Computed values

crystal, space group, method, remark, energy of mixing from FrAgSnF6 and FrAgSnCl6 in the P312 structure [meV/atom]
SnAgFrCl2F4, "C2, No. 5", r2SCAN+SOC, -, -17.56
FrAgSnCl4F2, C2, r2SCAN+SOC, doubtful: the cell and its end members may not have kept one structure, -24.55